{"formula": "monoclinic K2U2TiTe6", "sg": "C2/m", "xc": "r2SCAN+rVV10", "number of 3p electrons per potassium atom in filled states": 6.0, "occupied K 3p band centre relative to EF [eV]": -14.74, "number of 6d electrons per uranium atom in filled states": 2.3, "number of 5f electrons per uranium atom in filled states": 3.0, "occupied U 5f band centre relative to EF [eV]": -0.78, "number of 3d electrons per titanium atom in filled states": 2.7}
{"formula": "monoclinic Ag2SbAsTe4", "sg": "P2/m", "xc": "r2SCAN+rVV10", "number of 5p electrons per tellurium atom in filled states": 4.3, "occupied Te 5p band centre relative to EF [eV]": -3.16}
{"formula": "monoclinic Tl2ZnBr4", "sg": "P21/m", "xc": "r2SCAN+rVV10", "number of 6s electrons per thallium atom in filled states": 2.0, "Tl 6s-band center vs. VBM (occupied states) [eV]": -3.35, "number of 6p electrons per thallium atom in filled states": 0.8, "number of 3d electrons per zinc atom in filled states": 10, "Zn 3d-band center vs. VBM (occupied states) [eV]": -5.70, "number of 4p electrons per bromine atom in filled states": 5.5}
{"formula": "tetragonal Li2PbHfF8", "sg": "I-4", "xc": "r2SCAN meta-GGA", "number of 6s electrons per lead atom in filled states": 1.9, "Pb 6s-band center vs. VBM (occupied states) [eV]": -3.83, "number of 6p electrons per lead atom in filled states": 0.6, "Pb 6p-band center vs. VBM (occupied states) [eV]": -3.55, "number of 5d electrons per hafnium atom in filled states": 1.4, "Hf 5d-band center vs. VBM (occupied states) [eV]": -4.11}